Calculated properties

At the r2SCAN meta-GGA level, La$_{2}$Pd$_{2}$SnAs in P$\bar{6}$m2, #187 (at 2 GPa) shows a D(E) averaged from about 0.2 eV below to about 0.2 eV above E$_{F}$ of 0.471 states/eV per atom.
At the DFT-LDA level, TiNbP$_{2}$ in P$\bar{3}$m1, #164 (on the lattice of TiWP2) shows a D(E) averaged from about 0.2 eV below to about 0.2 eV above E$_{F}$ of 0.676 states/eV per atom and a Fermi velocity averaged over the Fermi surface of 3.215 10⁵ m/s.
According to HSE12s, Co$_{2}$AlSi$_{2}$ in P$\bar{3}$m1, #164 (+1.5% biaxial strain in the (10-10) plane) has a D(E) averaged from about 0.2 eV below to about 0.2 eV above E$_{F}$ of 0.218 states/eV per atom, an energy relative to the unstrained structure of 7.362 meV atom⁻¹ and a mean in-plane stress σ$_{∥}$ (positive = tensile) of 6.542 GPa.
According to r2SCAN+D3(BJ)-ATM, Cd$_{3}$IrAu$_{2}$ in P4/mmm, #123 has a D(E) averaged from about 0.2 eV below to about 0.2 eV above E$_{F}$ of 0.344 states/eV per atom.
According to DFT (PBEsol), W$_{2}$Ru$_{3}$Pt$_{3}$ in P$\bar{6}$m2, #187 has a D(E) averaged from about 0.2 eV below to about 0.2 eV above E$_{F}$ of 0.647 states/eV per atom, a polycrystalline shear modulus in the Voigt-Reuss-Hill approximation of 158.7 GPa, a Young's modulus (Voigt–Reuss–Hill average) of 411.0 GPa, an elastic stiffness c11 of 525.9 GPa, an elastic stiffness c12 of 240.0 GPa and an elastic stiffness c13 of 212.2 GPa.
According to PBEsol+U, LaNi2B2C in I4/mmm has a D(E) averaged from about 0.2 eV below to about 0.2 eV above E$_{F}$ of 0.369 states/eV per atom.
According to LDA+SOC, Zr$_{2}$AgGa in Pmm2, #25 has a D(E) averaged from about 0.2 eV below to about 0.2 eV above E$_{F}$ of 0.719 states/eV per atom and a Fermi velocity averaged over the Fermi surface of 2.871 10⁵ m/s.
At the DFT-LDA level, Co$_{4}$Ga$_{3}$Ge in P4/mmm, #123 shows a D(E) averaged from about 0.2 eV below to about 0.2 eV above E$_{F}$ of 0.702 states/eV per atom, a degree of spin polarisation around E$_{F}$ of 18.44 % and a maximum local spin moment of 0.450 Bohr magnetons.
At the HSE06 hybrid DFT level, LaRu in P6$_{3}$/mmc, #194 (remark: doubtful) shows a D(E) averaged from about 0.2 eV below to about 0.2 eV above E$_{F}$ of 0.359 states/eV per atom.
At the r2SCAN meta-GGA level, Rh$_{3}$Al$_{5}$ in Fmm2, #42 shows a D(E) averaged from about 0.2 eV below to about 0.2 eV above E$_{F}$ of 0.377 states/eV per atom.
At the HLE17 level, VWS2Te2 in P-6m2 shows a D(E) averaged from about 0.2 eV below to about 0.2 eV above E$_{F}$ of 0.563 states/eV per atom, a degree of spin polarisation around E$_{F}$ of 30.14 % and a maximum local spin moment of 1.786 Bohr magnetons.
According to r2SCAN meta-GGA, CaAuGaAl$_{2}$ in I4mm, #107 has a D(E) averaged from about 0.2 eV below to about 0.2 eV above E$_{F}$ of 0.302 states/eV per atom, an orientationally averaged unscreened plasma frequency of 5.483 eV, an ω$_{p}$ (basal plane) of 5.428 eV, a free-carrier plasma energy in the c direction of 5.590 eV, a direction-averaged ρλ of 14.80 10⁻¹⁶ Ω m² and a resistivity–mean free path product in the basal plane of 15.10 10⁻¹⁶ Ω m².